Computed values

* orthorhombic MoW2O9 (Cmmm): DFT-PBEsol (remark: doubtful: it includes the strain energy of another functional's geometry) E_form -2.16 eV per atom
* hexagonal SnMo2WSe8 (P-6m2): DFT (LDA) (remark: doubtful: it includes the strain energy of another functional's geometry) E_form -0.46 eV per atom
* HfSSe (P3m1): PBE+D3(BJ) E_form -1.52 eV per atom
* Y4As2Te3 (P-6m2): TPSS (remark: doubtful: it includes the strain energy of another functional's geometry) E_form -1.04 eV per atom